Simulation summary

Compound; Space group; System; Method; Remark; Result; experimental value
La2CuBi4; P-4m2; -; DFT (r2SCAN); -; enthalpy of formation -0.74 eV per atom; -
NiCu3; Cmmm; (010) surface; DFT (r2SCAN); -; surface formation energy 1.67 J m⁻²; -
BaErAgS3; C2/m; -; r2SCANh; without LO-TO splitting; highest phonon wavenumber at q = 0 (without LO–TO splitting) 295 cm⁻¹; -
HoFe6Ga6; Immm; (011) surface; DFT (r2SCAN); -; E_vac − EF 4.22 eV; -
Ho4Rh7Ge6; Im-3m; -; DFT (r2SCAN); 4f moments left out; net magnetic moment μ 0.00 μB/atom; -
CuMgInTe3; C2221; -; DFT (r2SCAN); -; enthalpy of formation -0.58 eV per atom; -
(105)-oriented Sr2MnZn2As2O2 surface; I4/mmm; -; DFT (r2SCAN); -; E_vac − EF 2.56 eV; -
Sr3Ge2O7; I4/mmm; temperature: 300; DFT (r2SCAN); -; "largest principal value of the r2SCAN BTE lattice thermal conductivity tensor at 300 K 9.11 W m⁻¹ K⁻¹; isotropic average of the lattice thermal conductivity tensor at 300 K without isotopic disorder (phonon Boltzmann equation, r2SCAN meta-GGA) 7.84 W m⁻¹ K⁻¹; τ_4ph⁻¹/τ_tot⁻¹ for heat-carrying modes (r2SCAN-BTE, T = 300 K) 5.9 %; phonon mean free path at 50% cumulative lattice thermal conductivity at 300 K (BTE, r2SCAN) 31.4 nm; κL along a at 300 K (BTE, r2SCAN) 9.11 W m⁻¹ K⁻¹; BTE-calculated b-direction phonon thermal conductivity κph at 300 K in r2SCAN 9.11 W m⁻¹ K⁻¹"; -
(151)-oriented PdCu4 surface; Cmmm; -; DFT (r2SCAN); -; surface formation energy 1.54 J m⁻²; -
Ti4Ir3; I4/mmm; -; DFT (r2SCAN); -; "ρ 12.07 g/cm3; energy above the convex hull of competing phases 49 meV atom⁻¹; E_coh 6.56 eV per atom; D(EF) 0.76 per eV per atom"; -
CuMgAuSiTe4; I-4; -; strained cells' stresses (r2SCAN+rVV10); -; longitudinal modulus used as AMSET input 79 GPa; -
Ca3Nb2O8; I41/a; (101) surface; DFT (r2SCAN); -; surface formation energy 0.83 J m⁻²; -
BaLu2O4; Pnma; -; hybrid DFT (HSE06); -; computed smallest direct gap 4.69 eV; -
(100)-oriented MgSi23 surface; Pm-3n; -; DFT (r2SCAN); -; surface formation energy 1.15 J m⁻²; -
Gd2MoO6; C2/c; -; Boltzmann equation in r2SCAN; without scattering by spins; "ratio of largest to smallest principal lattice thermal conductivity at 300 K from the phonon Boltzmann equation at the r²SCAN level 1.39; lowest principal lattice thermal conductivity at 300 K from the phonon Boltzmann equation with r2SCAN force constants 2.30 W m⁻¹ K⁻¹; average lattice thermal conductivity at 300 K (r2SCAN) 2.64 W m⁻¹ K⁻¹"; -
HgGa4As4S; R3m; -; r2SCAN+rVV10; -; "ρ 5.85 g/cm3; energy above the convex hull of competing phases 17 meV atom⁻¹; E_coh 3.23 eV per atom"; -
NiAs2O4; P42/mbc; -; Boltzmann equation in r2SCAN+U; -; "wave-like tunneling fraction of the lattice thermal conductivity at 300 K from the Boltzmann transport equation with r2SCAN+U 6.00 %; average phonon linewidth-to-frequency ratio at 300 K from the Boltzmann transport equation with r2SCAN+U 1.50 %"; -
Zn2GeO4; Imma; -; r2SCAN+U; -; "shear modulus 75 GPa; E-modulus 198 GPa"; -
(20-23)-oriented delta′-NbN surface; P63/mmc; -; DFT (r2SCAN); -; surface formation energy 2.66 J m⁻²; -
MgGe2O3; Pnma; -; strained cells' levels (r2SCAN, without spin-orbit coupling); -; deformation potential constant for holes 2.1 eV; -
TbAlH6; R-3m; -; hybrid DFT (HSE06); 4f levels left out; computed band gap Eg 3.07 eV; -
LiGaO2; Pna21; -; G₀W₀@r2SCAN, before the exciton; -; computed G₀W₀ quasiparticle gap (excitonic effects neglected) 6.20 eV; -
(11-1)-oriented Ba2Zn3F10 surface; C2/m; -; r2SCAN+rVV10; -; surface formation energy 0.76 J m⁻²; -
Rb3Ag3As2; R-3m; -; r2SCAN+rVV10; -; "shear modulus 11 GPa; E-modulus 30 GPa"; -
TiV6Ge; Pm-3; (201) surface; DFT (r2SCAN); -; surface formation energy 2.56 J m⁻²; -
Hf4SiN3; P63/mmc; -; DFT (r2SCAN); -; K0 224 GPa; -
ZrSi2O6; C2/c; (100) surface; DFT (r2SCAN); -; surface formation energy 1.35 J m⁻²; -
LiTiO(PO4); Pnma; -; r2SCAN+U; -; K0 112 GPa; -
LaIr6B4; P6/mmm; -; DFT (r2SCAN); -; K0 245 GPa; -
NaCl-type LaAs; -; -; DFT (r2SCAN); -; K0 70 GPa; bulk modulus = 92 GPa
Zn3MoN4; Pmn21; temperature: 300, grain: 20, mass of: Mo, mass: 183.8; Boltzmann equation in r2SCAN, with Mo's mass set to 183.8; -; "average lattice thermal conductivity at 300 K (BTE, r2SCAN) with the atomic mass of one element changed 35.42 W m⁻¹ K⁻¹; largest principal value of the r2SCAN BTE lattice thermal conductivity tensor at 300 K with the mass of one element artificially altered 39.01 W m⁻¹ K⁻¹; r2SCAN BTE phonon thermal conductivity κph in the direction of poorest heat conduction at 300 K, with one element assigned a different mass 32.00 W m⁻¹ K⁻¹; r2SCAN-BTE phonon thermal conductivity anisotropy factor (highest/lowest direction) at 300 K after changing the atomic mass of one element 1.22; r2SCAN BTE isotope-pure κph at T = 300 K, averaged over directions, with one element assigned a different mass 42.06 W m⁻¹ K⁻¹; mean fractional linewidth ⟨Γ/ω⟩ at T = 300 K from the phonon BTE (r2SCAN, one element assigned a different mass) 0.60 %"; -
Zr3Te2; I4/mmm; -; DFT (r2SCAN); -; "principal plasma energy ratio ħω_p,mid/ħω_p,max 1; solar absorptivity of a planar surface 58 %; −Re(ε)/Im(ε) at a wavelength of 1550 nm 0.00; spectral reflectance at 1550 nm 50 %; reflectance contrast between polarisations at 1550 nm 11 points"; -